DFT results

monoclinic ordered Hf₀.₅Zr₀.₅O₂ (Pc), vacancy–carbon complex (Vac(O)–C(O)), polar orthorhombic phase, Hf and Zr in alternate (001) planes, charge +1, spin 1/2, on the O site with 2 Hf and 2 Zr at a mean 2.19 Å and the O site with 2 Hf and 2 Zr at a mean 2.19 Å, about C1 symmetry, nucleus: Zr with 6 O at 2.06 to 2.28 Å and 1 C at 2.32 Å, 2.32 Å from the atom with the most spin by DFT-HSE06 (remark: this charge is never the stable one; the isotropic part is numerically unsure by about 3 MHz; the isotropic part lacks core polarization) → isotropic component of the ⁹¹Zr hyperfine tensor -46.1 MHz